Calculated properties

monoclinic wolframite ScNbO4, Mo replacing Sc, sublattice concentration 1/4
functional: r2SCAN
total spin moment ms of the cell: 3 Bohr magnetons
largest single-site spin moment (m_max): 1.834 Bohr magnetons

Sr2P2O7 (C2/m), Sn substituting for P, 25% Sn
functional: SCAN
total spin moment ms of the cell: 1 Bohr magnetons
largest single-site spin moment (m_max): 0.175 Bohr magnetons

VGa2O4 (Imma), Hf substituting for V, 1 in 4
functional: HISS
total spin moment ms of the cell: 3 Bohr magnetons
largest single-site spin moment (m_max): 2.365 Bohr magnetons

BaOsF6 (R-3m), K replacing Ba, sublattice concentration 1/4
functional: PBEsol+SOC
remark: doubtful: the moment doesn't fit the electron count, so bands are partly filled on this k-mesh
total spin moment ms of the cell: 7.483 Bohr magnetons
largest single-site spin moment (m_max): 1.463 Bohr magnetons
magnitude of the largest atomic orbital magnetic moment: 0.303 Bohr magnetons